Simulation summary

| formula | space group | system | theory | result |
|---|---|---|---|---|
| delafossite CoPdO₂ | R3̄m | uniaxial strain ∥ [0001]: +0.5% | PET-OMat-S (machine-learned potential) | frequency of the lowest Γ-point optical mode (negative values denote imaginary frequencies) 156.6 cm-1 |
| Au₂AgCsSe₂ | C2/m | - | HISS | theoretical band gap E_g 2.52 eV |
| VMoP2 | Pmc21 | 2 + 2 superlattice | OFR2 | theoretical band gap E_g 0.00 eV |
| HgCa₂P₂ | I4/mmm | - | BLYP | ΔE_f -0.97 eV atom⁻¹ |
| ordered NbMo₂.₅W₀.₅ | I4/mmm | - | GGA-PBEsol | ΔE_f -0.09 eV atom⁻¹ |
| GaRh₂YBC | Fmm2 | - | GGA-PBEsol | theoretical band gap E_g 0.00 eV |
| Mg4Mn4Sn2SiGe | Imm2 | - | r²SCAN | DOS within ~0.4 eV of E_F 0.461 states/eV per atom; spin polarization ratio near the Fermi energy -20.73 %; maximum phonon frequency at Γ (simulation cell) 288.1 cm-1; max. atomic spin moment m_s 3.700 μB; energy relative to the composition-weighted average of Mg₄Mn₄Si₃Ge and Mg₄Mn₄Sn₃Ge in their I4mm forms 17.84 meV per atom |
| Zn₂PBr | I4̄2d | - | r²SCAN | frequency of the lowest Γ-point optical mode (negative values denote imaginary frequencies) 43.17 cm-1; average high-frequency dielectric constant 5.821; isotropically averaged refractive index n(λ → ∞) 2.413 |